At the GGA-PBEsol level, Y3Au2In (P4/mmm) (remark: without LO-TO splitting) shows a highest optical phonon frequency at Γ of 168 1/cm. According to r²SCAN, FeCu2Ga4 (I4/mmm) (fixed FeCu2Al4 cell) has a calculated VBM–CBM gap of 0.00 eV. According to PET-OMAD-S (machine-learned potential), LaInGe (P3m1) has a volume of 26.5 Å^3/atom. According to MACE-MPA-0 (machine-learned potential), TiFe4Au (F-43m) has a bulk elastic modulus of 149 GPa. According to r²SCAN+rVV10, stannite Cu2MnSnSe4 (I-42m) (+2% biaxial strain in the (001) plane, other dimensions held) has a mean density of states in a window of roughly ±0.2 eV centred on E_F of 0.048 states/eV per atom, a spin polarization ratio near the Fermi energy of 64.76 % and a largest atomic spin magnetic moment of 4.451 μB. According to r²SCAN, SrLa2Ag (P4mm) (remark: doubtful) has a mean Fermi velocity ⟨v_F⟩ of 2.577 10⁵ m/s. At the r²SCAN-L level, ReB2-type ruthenium diboride (P63/mmc) (ε = +2% along [0001], all other strain components zero) (remark: doubtful) shows a mean density of states in a window of roughly ±0.2 eV centred on E_F of 0.403 states/eV per atom. According to MACE-MPA-0+D3(BJ) (machine-learned potential), ordered Cd0.25Zn0.75O (P-4m2) has a single-crystal elastic constant C44 of 43.75 GPa, a polycrystalline Poisson's ratio ν (Hill average) of 0.385, a polycrystalline longitudinal sound velocity of 5.242 km s⁻¹, a transverse acoustic velocity v_T in polycrystalline form of 2.265 km s⁻¹ and a Debye temperature from elastic constants of 322.8 K.